Calculated properties

Task: estimate the PET-OMat-S (machine-learned potential) result for Ta$_{3}$Hf$_{5}$Si$_{8}$ (Pmm2, orthorhombic).
Answer: volume per atom 17.1 Å^3/atom

Q: What does PBE+U give for Na$_{6}$TiCr$_{2}$F$_{18}$ (P321, trigonal)?
A: The cell parameter a is 9.316 Å and the cell parameter along the c axis is 5.174 Å.

Q: What does PBE give for GaAl$_{3}$As$_{3}$Sb (Ima2, orthorhombic) (remark: doubtful: it includes the strain energy of another functional's geometry)?
A: The ΔE$_{f}$ is -0.35 eV/atom.

Task: estimate the MACE-MPA-0+D3(BJ) (machine-learned potential) result for MoCr2Si6 (C222) (-0.5% biaxial strain in the (010) plane).
Answer: strain energy per atom 1.083 meV atom⁻¹ and average in-plane stress (tensile positive) -2.891 GPa

Task: estimate the PBEsol result for orthorhombic RuB$_{2}$ ((001)-plane biaxial strain: +2.4%).
Answer: frequency of the lowest Γ-point optical mode (negative values denote imaginary frequencies) 129.5 1/cm

Q: What does PBEsol give for Cd4HgTe5 (I-4) (+1% biaxial strain in the (001) plane)?
A: The strain energy per atom is 0.842 meV atom⁻¹ and the average in-plane stress (tensile positive) is 0.390 GPa.

Task: estimate the PET-OMAD-S (machine-learned potential) result for Na4TiP2O9 (Cmme) (-1% uniaxial strain along [001]).
Answer: strain energy per atom 0.354 meV atom⁻¹ and uniaxial stress (tension positive) -0.837 GPa

Task: estimate the r2SCAN+rVV10 result for TaC (P6$_{3}$/mmc, hexagonal) (under an applied pressure of 10 GPa).
Answer: electronic DOS g(E$_{F}$) 0.292 states/eV per atom and mean Fermi velocity ⟨v$_{F}$⟩ 6.722 10⁵ m/s

Q: What does PBE give for Al5GaP6 (P31m) (+0.8% biaxial strain in the (0001) plane)?
A: The out-of-plane strain normal to (0001) is -0.365 %.

Q: What does HSE06@PBE give for GeY$_{2}$Sb$_{2}$Te$_{7}$ (P3m1, trigonal)?
A: The calculated E$_{g}$ is 0.77 eV.

Task: estimate the HSEsol result for SnO$_{2}$ (P6$_{2}$22, hexagonal).
Answer: calculated minimum direct energy gap 3.698 eV
In the lab, SnO2 (rutile, P42/mnm) shows a band gap of 3.5 eV.

Q: What does SevenNet-0 (machine-learned potential) give for Au$_{2}$SiPSb (Amm2, orthorhombic)?
A: The frequency of the lowest Γ-point optical mode (negative values denote imaginary frequencies) is -33.06 1/cm.

Q: What does PBEsol give for Ti2TaNbRu4 (P4/mmm)?
A: The Hill-averaged shear modulus G$_{H}$ is 76.11 GPa, the aggregate Young's modulus Y (VRH) is 207.3 GPa, the elastic constant C$_{11}$ is 360.6 GPa, the elastic constant C$_{12}$ is 177.4 GPa, the elastic constant C$_{13}$ is 211.0 GPa and the elastic constant C$_{33}$ is 325.9 GPa.

Q: What does PBEsol give for Ga$_{2}$Al$_{2}$N$_{3}$P (Pm, monoclinic)?
A: The ΔE$_{f}$ is -0.74 eV/atom.

Q: What does LDA give for MgZn$_{2}$O$_{3}$ (Cm, monoclinic) ((001)-plane biaxial strain: -0.8%)?
A: The strain energy per atom is 1.115 meV atom⁻¹ and the average in-plane stress (tensile positive) is -1.795 GPa.

Task: estimate the r²SCAN result for SnGeSi6 (Amm2) (+1.6% uniaxial strain along [010], other dimensions held).
Answer: avg. NN distance r$_{NN}$ 2.408 Å, shortest Sn–neighbor distance in the first coordination shell 2.524 Å and d$_{max}$ from Sn to its first coordination shell 2.555 Å